Simulation summary

Calculations on the etch step (*Si)GeCl3 + *Si-Cl → *Si-*Si + GeCl4(g), where the two that stay were already bonded before the step (GeCl4 leaving, with a neighbour's Cl; once the site has reacted with 2 Cl2; Ge in place of the reacting Si atom) on Si(100) 2×1 with both atoms of every dimer bearing one Cl (in-plane supercell area: 1.18 nm2) with r2SCAN+rVV10 (remark: not checked against measurements; includes the strain of a crowded layer; the atom is taken from another neighbour than the equation's) yield an E_rxn to the separated products, best site found of -0.23 eV. With rev-vdW-DF2, we obtain for the reaction CH3OH* → CH3* + OH* on Ru(10-15) precovered with 2.4 Me-amd per nm² (1.69 nm² cell, Me-amd: N,N'-dimethylacetamidinate) (remark: not checked against measurements) a reaction energy for separately adsorbed reactants and products of -0.84 eV. Calculations on the etch step *SnBr2 + HBr(g) → *SnBr2-Br + H (on 1 O) (HBr splitting its H-Br bond; once the site has reacted with 2 HBr) on bare rutile SnO2(110) (1.29 nm² cell) with HSE06-D3(BJ)//r2SCAN+rVV10 (remark: not checked against measurements; a surface atom is also pulled from its site; other bonds change too; sensitive to the slab's thickness; the product isn't quite the equation's) yield a product energy minus the sum of the isolated reactant energies of -2.67 eV. With optB88-vdW//rev-vdW-DF2, we obtain for the reaction Cu(CF3C(O)CC(CF3)O)* → Cu* + CF3C(O)CC(CF3)O* on Al/Cu-terminated η2-CuAl(001) (axes b < c < a) (remark: this method puts whole depositions too far uphill) a reaction energy for separately adsorbed reactants and products of -0.24 eV. With optB88-vdW//rev-vdW-DF2, we obtain for the reaction SiI2N(C(CH3)(NCH3))(CH3)* → Me-amd* + SiI2* on Ni/Si-terminated NiSi(010) (axes b < a < c) (Me-amd: N,N'-dimethylacetamidinate) (remark: not checked against measurements) a reaction energy for separately adsorbed reactants and products of -0.79 eV. Calculations on Al(CH3CH(CH2)CH3)(Cp)* → Al(Cp)* + CH3CH(CH2)CH3* on Al/Ru-terminated RuAl(110) with RPBE//rev-vdW-DF2 (remark: this method puts whole depositions too far uphill; an adsorbate's ring lies on the surface, and has nearly left its metal) yield a reaction energy for separately adsorbed reactants and products of 0.49 eV. With r2SCAN+rVV10, we obtain for the reaction H* + H* → H2(g) (recombinative desorption) at two bonded surface atoms (Ga-H and P-H) on otherwise clean GaP(110) (1.25 nm² cell) (remark: not checked against measurements; a state may be no true minimum) a ΔE to the adsorbed products (before desorption) of 0.40 eV and a ΔE for desorption of the volatile product of 0.09 eV. Calculations on the etch step *InCl2 + HCl(g) → *InCl2-Cl + H (on 1 O) (HCl splitting its H-Cl bond; once the site has reacted with 2 HCl) on clean bixbyite-type In2O3(111) (lateral cell size: 1.78 nm²) with r2SCAN+rVV10 (remark: not checked against measurements; other bonds change too; the product isn't quite the equation's; the reference surface relaxed to a lower form) yield a product energy minus the sum of the isolated reactant energies of -1.22 eV.